DFT results

compound  symmetry  system  theory  result
tetragonal cadmium diarsenide  I4122  Co at the As position (CoAs), 1 out of 16  DFT (LDA)  calculated gap between filled and empty levels 0.022 eV
Pb7SnSe3Te5  P1  In substituting for Pb (site 2 of 7), 1 in 14  rev-vdW-DF2  calculated gap between filled and empty levels 0.000 eV
aluminum arsenide  -  Ir at the Al position (IrAl), 1 out of 27  DFT (r2SCAN)  calculated gap between filled and empty levels 0.000 eV
orthorhombic Cs2Li3GaO4  Ibam  N at the O position (NO), 1 out of 16  DFT (r2SCAN)  calculated gap between filled and empty levels 1.357 eV
SnGe2Se2Te  P3m1  Bi substituting for Ge (site 3 of 4), 25% Bi  DFT (r2SCAN)  calculated gap between filled and empty levels 0.000 eV
Mg2CdZn3S6  Cm  neutral Cd interstitial, 24-atom cell  DD-RSH-CAM  calculated gap between filled and empty levels 1.916 eV
orthorhombic In3GaP3As  Amm2  neutral vacancy on the P sublattice (VP) (next to 1 Ga and 3 In), periodic cell with 32 atoms  hybrid DFT (HSE06)  calculated gap between filled and empty levels 0.000 eV
rhombohedral Ga7AlSb8  R3m  neutral vacancy on the Sb sublattice (VSb) (site 5 of 8), periodic cell with 48 atoms  DFT (PBEsol)  calculated gap between filled and empty levels 0.000 eV
monoclinic In7N2P3As2  Cm  Sn at the As position (SnAs) (site 1 of 2), Sn doping level: 25%  B3LYP  calculated gap between filled and empty levels 0.000 eV
monoclinic SnGe6Si  Cm  neutral vacancy on the Si sublattice (VSi), periodic cell with 32 atoms  DFT (LDA)  calculated gap between filled and empty levels 0.000 eV
triclinic In4As3Sb  P1  -  MS0  calculated gap between filled and empty levels 0.000 eV
rhombohedral NaRuF6  R-3  Rh at the Ru position (RhRu), 1 out of 4  DD-r²SCANH  calculated gap between filled and empty levels 5.872 eV; net spin moment of the cell 11 μB; largest spin moment on one atom 2.472 μB